Computed values

At the PET-OMat-S+D3(BJ) (machine-learned potential) level, Ga₆N₅P [R3, #146] shows an elastic modulus C44 of 76.63 GPa, a highest phonon frequency at q = 0 for the cell used in the calculation of 626.4 cm⁻¹, a Poisson's ratio (Hill) of 0.241, an empirically estimated Vickers hardness of 13.85 GPa, a polycrystalline P-wave velocity of 6.910 km s⁻¹ and an isotropic aggregate VS of 4.037 km s⁻¹.
At the HSE06 level, a neutral gallium vacancy in Ba₃In₃Ga₂ [P6₃/mmc, #194] (relative to the pure elements, supercell of 32 atoms) (remark: doubtful: it includes the strain energy of another functional's geometry) shows a defect formation energy of 1.1 eV.
According to r2SCAN, V₂NbGa₂ [P4/mbm, #127] has an E_f of -0.2 eV per atom.
At the HSE06 level, a substitutional cadmium impurity at the zinc site in Cu₂ZnO₄ [I4₁/amd, #141] (on 1 of 4 sublattice sites) (remark: not the ground state) shows a computed widest band gap in the vicinity of the Fermi level of 1.583 eV, a computed HOMO-LUMO gap of 1.583 eV, a total spin moment per cell of 16 μB and a maximum site-projected spin moment of 1.104 μB.
According to PBEsol, the (112̄0) facet of NaZr₂AsTe₂ [R3̄m, #166] (7.9 Å thick layer) has a computed VBM–CBM gap of 0.0 eV.
At the optB88-vdW level, Nb2MoSe2Te4 [P3m1] (remark: doubtful: it includes the strain energy of another functional's geometry) shows an E_f of -0.5 eV per atom.
At the HSE06+D3 level, PtSSe [Cm, #8] shows an atomic volume of 20 Å³/atom.
At the PBEsol level, the (112̄0) facet of CaZrP₂ [R3m, #160] (3.8 Å thick layer) shows an E_surf of 1.0 J m-2.
According to PBEsol, the (010) facet of Sc₆SiS₅ [C2/m, #12] (5.5 Å thick layer) has a D(E) averaged from about 0.2 eV below to about 0.2 eV above EF of 0.384 states/eV per atom.
At the LDA level, the (001) facet of La₂Se₃ [P2₁/m, #11] (8.4 Å thick layer) shows a computed VBM–CBM gap of 0.9 eV. Measurements on bulk La2Se3 (I-43d) find a band gap of 2.3 eV.
According to PBEsol, Sr₂SnO₄ [Cmce, #64] has an a of 5.715 Å, a unit-cell edge length b of 12.44 Å, a c lattice constant of 5.843 Å, a mass density of 5.724 g/cm^3, an average nearest-neighbor distance ⟨dNN⟩ of 2.155 Å and an average distance from Sr to its 8 nearest neighbors of 2.709 Å.
According to PBEsol, the (010) surface of Nb2Co3Cu [Ama2] (12.3 Å film) has a D(E) averaged from about 0.2 eV below to about 0.2 eV above EF of 1.331 states/eV per atom, a spin polarization near the Fermi level of -2.92 % and a maximum site-projected spin moment of 1.086 μB.